GaCo₄Se₈ (space group F4̄3m, #216) | r2SCAN | E_form -0.4 eV per atom
CuPd₅ReTi (space group Immm, #71) | PBEsol | electronic density of states near the Fermi level (within about 0.4 eV) 1.259 states/eV per atom | energy relative to the composition-weighted average of Ti₂Pd₅Cu and Re₂Pd₅Cu in their I4/mmm forms -13.33 meV/atom
Sn₃NiSr (space group I4mm, #107), substitutional Zr impurity at the Sr site, 1 in 5 | r²SCAN+SOC | electronic density of states near the Fermi level (within about 0.4 eV) 0.383 states/eV per atom
AuAgCs₂Cl₆ (space group I4/mmm, #139), (100) face, 3.6 Å film | HISS+SOC | VBM depth below vacuum 7.6 eV